First-principles data

Within r²SCAN, La4Ga2O (I4/mmm) is found to have an unscreened free-electron (Drude) plasma energy of 2.32 eV, a minimum unscreened plasma energy over polarizations of 2.14 eV, a first (lowest) plasmon energy of 11.18 eV, a total solar absorptance of an opaque surface of 46 %, a VLT (10 nm film) of 29 % and a bandwidth of hyperbolic dispersion of 0.00 eV.
Na2Bi(CO3)(PO4) (P21/m) was studied in r²SCAN, where its r2SCAN Eg w/o SOC equals 4.26 eV.
Within r²SCAN, Sr5Ni2 (C2/c) is found to have a plasma energy of 1.93 eV, a Fermi-surface rms average of vF of 2.89 ×10⁵ m/s, a ρ·λ of 40.3 ×10⁻¹⁶ Ω m², a minimum plasma energy ħω_p of 1.64 eV, a largest principal value of ωp of 2.09 eV and a ρλ product along the best axis of 35.2 ×10⁻¹⁶ Ω m².
Within r²SCAN, Sr2IrInN (P4/mmm) (remark: metallic, and in good metals electrons carry most of the heat) is found to have a bulk/shear modulus ratio of 2.96, a vl of 3.75 km/s, a vt of 1.81 km/s, an average acoustic velocity of 2.03 km/s, a Debye temperature TD of 212 K and a minimum lattice contribution to the thermal conductivity of 0.50 W/m·K.